Simulation summary

Cl-capped (001) face of silicon with 2×1 periodicity, band of the rock of GeH3 bonded to Ge (2 modes per cell) at the reacting site after the step GeH4(g) + Cl* → GeH3* + HCl(g) (at a surface Ge atom next to Si), cell area 2.4 nm² by r²SCAN+rVV10 (remark: not checked against measurements; this method's intensities are noisy on Si and Ge, and weak ones by twofold or more; the product may have lower forms) => infrared intensity I_⊥ (per cell, field perpendicular to the surface plane) 0.3 km/mol
α-cristobalite SiO2(101) with 4.9 single silanols per nm², band of the Si-O stretch of OH bonded to Hf and Si (mixed with the motion of the slab's own bonds; one mode per cell) at the reacting site after the step O-H* + HfCl4 → O-HfCl3* + HCl, 1.6 nm² cell by r²SCAN+rVV10 (remark: not checked against measurements; the product may have lower forms; less sure, as it couples to atoms that were held) => infrared intensity I_⊥ (per cell, field perpendicular to the surface plane) 35 km/mol
β-Si3N4(0001) with 6.0 Si-H and 6.0 NH per nm², band of the bend of NH bonded to two Si (mixed with the antisymmetric Si-N stretch of NH bonded to two Si; 9 modes per cell), cell area 1.5 nm² by r²SCAN+rVV10 (remark: not checked against measurements) => infrared intensity I_⊥ (per cell, field perpendicular to the surface plane) 160 km/mol
H-passivated Ge(100)-2×1 surface made up of H–Ge–Ge–H dimers, band of the rock of CH3 bonded to N (mixed with the rock of CH3 bonded to C; the lower in wavenumber of 2 such; 4 modes per cell) at the reacting site after the step Ge-H* + Hf(NEtMe)4 → Ge-Hf(NEtMe)3* + HNEtMe, cell area 1.3 nm² by DFT (PBEsol) (remark: not checked against measurements; the product may have lower forms) => infrared intensity I_⊥ (per cell, field perpendicular to the surface plane) 1.1 km/mol